bare AlN(10-10), surface N atom (bonded to 4 Al; 0.1 Å below the adsorbate-free surface's top heavy atom) beside reacted CF2 (split into CF (on Al and N) and F (on Al)), coverage 1.08 per nm²
functional: r²SCAN+rVV10
remark: other products may be lower
shortest N–Al bond length: 1.87 angstrom
d$_{max}$(N–Al): 1.95 angstrom